Computed values

| Crystal | Symmetry | Case | measured | Method | Remark | Formation energy from the elements [eV per atom] |
|---|---|---|---|---|---|---|
| Zr6Ga2CN | No. 38 | (2,2) superlattice | - | SevenNet-0 (machine-learned potential) | - | -0.86 |
| Ca2Pd2Ga | No. 43 | - | - | DFT-PBEsol | - | -0.75 |
| Hf2CrCd | No. 123 | - | - | DFT-r2SCAN | - | 0.08 |
| Au2ZnGeTe4 | No. 82 | - | - | DFT-r2SCAN | - | -0.16 |
| Sc4AuCuAgCd | No. 160 | (1,1) superlattice | - | DFT-HSE06 | - | -0.44 |
| Zn2In2As2SeS | No. 6 | (1,1) superlattice | - | DFT-r2SCAN | - | -0.57 |
| AgCuCoSn | No. 47 | - | - | DFT-HSE06 | - | 0.33 |
| ScSbIn2O6 | No. 146 | (1,1) superlattice | - | DFT-HSE06 | - | -1.96 |
| ZrS2 | Fm-3m | - | ZrS2 (hexagonal, P-3m1): formation enthalpy = -577.4 kJ/mol, or -1.995 eV/atom (298 K) | LAK | - | -1.52 |
| TiCd | P4/nmm | - | - | DFT-r2SCAN | - | -0.07 |
| Sc4Au2TlCd | No. 123 | (1,1) superlattice | - | AM05 | doubtful: it includes the strain energy of another functional's geometry | -0.57 |
| LaAuCuGaSn | No. 28 | (2,2) superlattice | - | DFT-r2SCAN | doubtful: it includes the strain energy of another functional's geometry | -0.61 |
| Ac2H2ClFI2 | No. 160 | (1,1) superlattice | - | r²SCAN+D3(BJ) | - | -2.19 |
| cubic titanium trialuminide | - | - | TiAl3 (I4/mmm): formation enthalpy = -146.44 kJ/mol, or -0.37944 eV/atom (298 K) | r²SCAN+SOC | - | -0.42 |
| Pd5Sn | No. 65 | - | - | DFT (LDA) | - | -0.36 |
| Mg2SiGeO6 | No. 12 | (1,1) superlattice | - | DFT (LDA) | doubtful: it includes the strain energy of another functional's geometry | -2.81 |
| NaPoSeS | No. 13 | (2,2) superlattice | - | MS2 | doubtful: it includes the strain energy of another functional's geometry | -0.56 |
| Cs2Al2BiAsH2 | No. 156 | (2,2) superlattice | - | DFT-HSE06 | - | -0.40 |
| La2NiPtGe4 | No. 38 | (1,1) superlattice | - | DFT-PBEsol | - | -0.90 |
| ZrTaSiGe3 | No. 25 | (1,1) superlattice | - | DFT-PBEsol | - | -0.38 |
| LiLaCu2P2 | P-3m1 | - | - | DFT-r2SCAN | - | -0.93 |
| ZrRu2Si2 | No. 139 | - | - | DFT-HSE06 | - | -0.97 |
| Ta3W3Au2 | R-3 | 2 + 2 superlattice | - | DFT (LDA) | doubtful: it includes the strain energy of another functional's geometry | 0.12 |
| Nb4Se3S3 | Pm | 1 + 1 superlattice | - | DFT (LDA) | doubtful: it includes the strain energy of another functional's geometry | -1.09 |